Simulation summary

Compound & Case & Theory & Shortest O_ads–Ni_surf bond distance [angstrom] \\
\hline
OH adsorbed on the bare (111) facet of Ni & molecularly adsorbed at 1.20 per nm² & RPBE & 1.99 \\